trigonal S2 Se2 Sn1 V1 [P-3m1], -1% biaxial strain in the (0001) plane by rVV10 (remark: without LO-TO splitting) => highest-frequency Γ mode without LO–TO splitting 349 cm-1
LiCdCl3 [Pm-3m] by CHGNet 0.3.0 (machine-learned potential) (remark: without LO-TO splitting) => highest-frequency Γ mode without LO–TO splitting 209 cm-1
GeSiS4 [I-4] by PET-OMat-S (machine-learned potential) => formation energy -0.49 eV/atom
hexagonal Ag1 P1 Y1 [P-6m2] by HSE => volume per atom 20.0 Å³ per atom